Calculated properties

Crystal, Symmetry, Functional, Single-crystal elastic constant C44 [GPa], Single-crystal elastic constant C55 [GPa], Single-crystal elastic constant C66 [GPa]
magnesium selenate (MgSeO4), "Pnma, #62", DFT-r2SCAN, 41.0, 40.8, 51.9